First-principles data

freestanding Hf0.5Zr0.5O2 membrane with (001) faces and 8 cation layers, derived from the monoclinic P21/c polymorph, alternate-plane Hf/Zr ordering, with in-plane lattice relaxation, areas of the bulk-truncated slab, bare surfaces by r2SCAN+rVV10 (remark: not checked against measurements) -> mean bond length in cation plane 7 from the higher-E_vac surface 2.114 angstrom, mean bond length in cation plane 8 from the higher-E_vac surface 2.054 angstrom
a free-standing (111) film of 8 cation layers cut from polar orthorhombic (Pca21) ZrO2, polar axis c, with 4 × (O replaced by 2 F) on each face per 46 Å² cell by r2SCAN+rVV10 (remark: not checked against measurements) -> avg. bond length (cation layer no. 7 from the +P surface) 2.122 angstrom, avg. bond length (cation layer no. 8 from the +P surface) 2.117 angstrom
free-standing (001) slab of polar orthorhombic (Pca21) HfO2 with 8 cation layers, polar c axis, bare surfaces, positive and negative faces defined by the polarization before relaxation by r2SCAN+rVV10 (remark: not checked against measurements; the film left that phase as it relaxed, and what it became depends on the search) -> avg. bond length (cation layer no. 7 from the +P surface) 2.114 angstrom, avg. bond length (cation layer no. 8 from the +P surface) 2.053 angstrom